| compound | symmetry | system | theory | result |
|---|---|---|---|---|
| Ti$_{11}$Mo$_{5}$N$_{15}$ | P4mm | neutral vacant N site (Va$_{N}$), N-rich | r2SCAN | defect formation enthalpy ΔH$_{f}$ 0.7 eV |
| MgIn$_{2}$Se$_{2}$S$_{2}$ | Imma | - | r2SCAN+rVV10 | formation energy -1.0 eV per atom |
| RbAlTi3O8 | Cm | - | r2SCAN | bulk modulus B$_{0}$ 154 GPa |
| CoGaAl2O6 | P2/c | - | r2SCAN | rigidity modulus 146 GPa; E 367 GPa |
| Pd$_{2}$Tl$_{2}$In | P-3m1 | - | r2SCAN | average volume per atom 22 Å3/atom |
| CuCo$_{2}$PtTe$_{6}$ | P-31m | - | r2SCAN | formation energy -0.2 eV per atom |
| HfHgB | P-3m1 | - | r2SCAN | average volume per atom 16 Å3/atom |
| Ag$_{3}$VS$_{4}$ | I-42m | - | r2SCAN+rVV10 | net spin moment 0.0 μ_B/atom |
| Ba$_{3}$Pt$_{2}$ZrO$_{9}$ | P6$_{3}$/mmc | - | r2SCAN | crystallographic density D$_{x}$ 8.02 g/cm³; energy relative to the most stable decomposition products -8 meV atom⁻¹; E$_{coh}$ per atom 5.63 eV per atom |
| Ti15O14N7 | R3 | - | r2SCAN | formation energy -2.6 eV per atom |
| LiCa$_{2}$AlAs$_{2}$Se | P2/m | neutral vacant Se site (Va$_{Se}$), Se-rich | r2SCAN | defect formation enthalpy ΔH$_{f}$ 5.1 eV |
| Sc3SbTe3 | I4132 | pair: Sb Te | a learned potential, in random cells that it relaxed and DFT didn't | MLFF-predicted energy of ordering for MLFF-relaxed structures not relaxed in DFT 71 meV atom⁻¹ |
| Mg$_{2}$Al$_{6}$B$_{2}$C$_{5}$ | R-3c | - | r2SCAN | rigidity modulus 115 GPa; E 276 GPa |
| Ni3AuN | Pm-3m | (310) surface | PBEsol | workfunction 5.0 eV |
| CsScTeSe | P2$_{1}$/m | - | r2SCAN+rVV10 | crystallographic density D$_{x}$ 4.97 g/cm³; energy relative to the most stable decomposition products 10 meV atom⁻¹; E$_{coh}$ per atom 4.20 eV per atom |
| MgZnSi2N4 | Pc | (100) surface | r2SCAN+rVV10 | γ$_{surf}$ 2.4 J/m² |